{"compound": "Cu(dmap)2 + H → Cu(CH3N(CH3)CH2C(CH3)O)(dmap) + H2 abstraction channel in the gas phase", "system": "dmap: 1-dimethylamino-2-propoxide", "method": "ωB97X-D3(BJ)", "Hirshfeld charge on the Cu in the first product [e]": 0.27, "H-H distance (new bond in the second product) [Å]": 0.76, "H-H Mayer bond order (new bond in the second product)": 1.00}